First-principles data

Within r2SCAN meta-GGA, an In atom (bonded to 5 O; 3.21 Å from the defect) at interstitial H (charge -1; as H on metal; nearest metals Ga at 1.6 Å, In at 2.3 Å, Zn at 2.7 Å, Ga at 3.0 Å and Ga at 3.0 Å) in low-density a-InGaZnO₄ (ρ = 4.75 g/cm³) (remark: not checked against measurements; a learned potential made the glass; usually not the lowest form at this charge; includes a lasting rearrangement of the glass; without the cell's charged background, about 0.2 eV higher per unit of positive charge; with the core hole its sign may differ) is found to have an initial-state In 1s binding-energy shift (relative to its element's mean in the defect-free film) of -0.14 eV and an initial-state In 1s binding-energy shift (relative to the same atom without the defect) of -0.12 eV.
An In atom (neighbours O at 2.09, 2.13, 2.14, 2.16, 2.20 and 2.24 Å; nearest metal In at 3.09 Å) in non-crystalline In–Ga–Zn oxide with [In]:[Ga]:[Zn] = 1:2:1 (defect-free, quenched sample 1) was studied in r2SCAN meta-GGA (remark: not checked against measurements; a learned potential made the glass), where its initial-state In 1s binding-energy shift (relative to its element's mean in the defect-free film) equals -0.62 eV.
An In atom (bonded to 6 O; 3.96 Å from the defect) at an O vacancy holding one H (charge +1; as H on metal; the missing O was bonded to 3 In; nearest metals In at 1.9 Å, In at 2.2 Å, In at 2.8 Å, In at 3.3 Å and In at 3.6 Å) in non-crystalline In–Ga–Zn oxide with [In]:[Ga]:[Zn] = 10:1:1 was studied in r2SCAN meta-GGA (remark: not checked against measurements; a learned potential made the glass; without the cell's charged background, about 0.2 eV higher per unit of positive charge; with the core hole its sign may differ), where its initial-state In 1s binding-energy shift (relative to its element's mean in the defect-free film) equals 0.03 eV and its initial-state In 1s binding-energy shift (relative to the same atom without the defect) equals 0.01 eV.
Within r2SCAN meta-GGA, an In atom (bonded to 6 O; 3.64 Å from the defect) at an O vacancy holding two H (charge +2; as one H on metal and a hydroxyl; the missing O was bonded to 1 In and 2 Ga; nearest metals In at 1.8 Å, Ga at 1.8 Å, Ga at 2.7 Å, Ga at 2.9 Å and Ga at 3.5 Å) in amorphous In-Ga oxide (In:Ga = 3:1) (remark: not checked against measurements; a learned potential made the glass; without the cell's charged background, about 0.2 eV higher per unit of positive charge; with the core hole its sign may differ) is found to have an initial-state In 1s binding-energy shift (relative to its element's mean in the defect-free film) of 0.23 eV and an initial-state In 1s binding-energy shift (relative to the same atom without the defect) of 0.47 eV.
An In atom (bonded to 6 O; 3.83 Å from the defect) at an O vacancy holding two H (charge +2; as one H on metal and a hydroxyl; the missing O was bonded to 2 In, 1 Ga and 1 Zn; nearest metals Zn at 1.9 Å, In at 2.2 Å, Ga at 2.4 Å, In at 2.6 Å and Zn at 3.2 Å) in non-crystalline In–Ga–Zn oxide with [In]:[Ga]:[Zn] = 2:1:2 was studied in r2SCAN meta-GGA (remark: not checked against measurements; a learned potential made the glass; without the cell's charged background, about 0.2 eV higher per unit of positive charge; with the core hole its sign may differ), where its initial-state In 1s binding-energy shift (relative to its element's mean in the defect-free film) equals 0.08 eV and its initial-state In 1s binding-energy shift (relative to the same atom without the defect) equals -0.01 eV.
Within r2SCAN meta-GGA, an In atom (bonded to 5 O; 3.49 Å from the defect) at an O vacancy (charge +2; the missing O was bonded to 4 In; nearest metals In at 2.1 Å, In at 2.2 Å, In at 2.6 Å, In at 2.9 Å and In at 3.5 Å) in non-crystalline In–Ga–Zn oxide with [In]:[Ga]:[Zn] = 2:1:1 (remark: not checked against measurements; a learned potential made the glass; without the cell's charged background, about 0.2 eV higher per unit of positive charge; with the core hole its sign may differ) is found to have an initial-state In 1s binding-energy shift (relative to its element's mean in the defect-free film) of 0.02 eV and an initial-state In 1s binding-energy shift (relative to the same atom without the defect) of 0.02 eV.
Within r2SCAN meta-GGA, an In atom (bonded to 6 O; to 5 O without the defect; 3.91 Å from the defect) at interstitial H (charge -1; as a hydroxyl; nearest metals In at 2.2 Å, In at 2.4 Å, In at 2.5 Å, In at 3.0 Å and In at 3.4 Å) in amorphous In2O3 (remark: not checked against measurements; a learned potential made the glass; it may ionize in a larger cell; metals trap two of the electrons, and in HSE06 such forms are almost never as stable as charge +1; without the cell's charged background, about 0.2 eV higher per unit of positive charge; with the core hole its sign may differ) is found to have an initial-state In 1s binding-energy shift (relative to its element's mean in the defect-free film) of 0.18 eV and an initial-state In 1s binding-energy shift (relative to the same atom without the defect) of -0.02 eV.